Task: estimate the r2SCAN meta-GGA result for Pb2Ti3Hf [P-3m1] (in the HfTi3Sn2 lattice) (remark: doubtful: the average over energy may be far from the value at the Fermi level itself, and can even change the other way).
Answer: D(E) averaged from about 0.4 eV below to about 0.4 eV above E_F 0.803 states/eV per atom